Computed values

According to B2GP-PLYP-D3(BJ)//ωB97X-D3(BJ), the gas-phase dissociative ionization e⁻ + Ru(CO)2(PF3) → Ru(CO)2 + PF3⁺ + 2 e⁻ (remark: not checked against measurements) has a thermochemical threshold Eth(0 K) of 12.95 eV.
At the PBEsol on HSE06 geometries level, a chromium-for-silicon substitution in β-trisilicon tetranitride (charge +1, spin 1/2, about Cs symmetry, nucleus: Si with 4 N at 1.72 to 1.76 Å, 3.11 Å from the atom with the most spin, mean of 2 alike) (remark: the isotropic part lacks core polarization) shows a ²⁹Si isotropic hf coupling (Axx + Ayy + Azz)/3 of -0.88 MHz and an axial spin-dipolar term b of the ²⁹Si A-tensor (A∥ = a_iso + 2b) of -0.49 MHz.
According to LAK on r2SCAN geometries, an In atom (bonded to 6 O at 2.09 to 2.53 Å) in amorphous indium gallium zinc oxide with an atomic ratio of In:Ga:Zn = 2:1:1 (quenched structure 2, no defects) (remark: such values missed their lab check, which had only other elements; a learned potential made the glass) has a ¹¹⁵In C_Q of -224 MHz.
According to transition-state theory on r2SCAN+rVV10, the reaction Si-O + H2 → Si-H + H-O of one molecule with one Si-O bond in amorphous silicon oxycarbide with 9% C and no H (modelled as Si42C10O64) (at one 1.61 Å bond picked as typical, with the attacked Si bonded to 4 O, and the leaving O to 2 Si at an angle of 121° to the bond) (remark: not checked against measurements; the glass is a bond-switching model; may be several orders of magnitude too high; the attacked bond doesn't fully break; no tunnelling or back reaction) has a log₁₀ k (k in s⁻¹, from the reactant complex, 25 °C) of -30.5 and a log₁₀ k_eff (effective rate per bond in s⁻¹, equilibrium with 1 bar gas, 25 °C) of -32.1.
At the r2SCAN-D4//ωB97X-D3(BJ) level, the gas-phase dissociative ionization e⁻ + HfCp(NMe2)3 → Hf(NMe2)3⁺ + Cp + 2 e⁻ (remark: not checked against measurements) shows a thermochemical threshold Eth(0 K) of 9.37 eV.
According to harmonic transition-state theory on r2SCAN+rVV10//rev-vdW-DF2, Rh(C2H5)(PF3)2(ads) → Rh(PF3)2(ads) + C2H5(ads) on mixed-terminated (Al/Rh) RhAl(110) (remark: the same calculation in rev-vdW-DF2 missed its lab check on barriers) has a 200 °C forward rate constant, log10(k/s⁻¹) of 9.9, a 300 °C forward rate constant, log10(k/s⁻¹) of 10.4, a 400 °C forward rate constant, log10(k/s⁻¹) of 10.8 and a log10 of the backward rate constant in site⁻¹ s⁻¹ at 300 °C and unit coverages of 6.6.
According to r2SCAN-D4//ωB97X-D3(BJ), the gas-phase dissociation InMe(iBu) → InMe + iBu (remark: not checked against measurements) has a bond dissociation energy at 0 K of 0.92 eV.
At the PBE0-D3(BJ)//ωB97X-D3(BJ) level, the gas-phase dissociative ionization e⁻ + Hguan → CH3CHNHC(N(CH3)2)NCH(CH3)2⁺ + CH3 + 2 e⁻ (parent molecule: N,N'-diisopropyl-N'',N''-dimethylguanidine) shows a thermochemical threshold Eth(0 K) of 8.89 eV.